Task: estimate the r2SCAN result for BaRhIn [P213].
Answer: ε_2 at 0.5 eV excluding the intraband (Drude) term 92, ε_2 at 0.75 eV excluding the intraband (Drude) term 22, ε_2 at 1 eV excluding the intraband (Drude) term 19, ε_2 at 1.25 eV excluding the intraband (Drude) term 20, ε_2 at 1.5 eV excluding the intraband (Drude) term 21 and ε_2 at 2 eV excluding the intraband (Drude) term 14

Q: What does r2SCAN give for tetragonal Ga5Al4 [I4/mmm, #139]?
A: The ε_2 at 3 eV excluding the intraband (Drude) term is 4.6 and the ε_2 at 5 eV excluding the intraband (Drude) term is 0.88.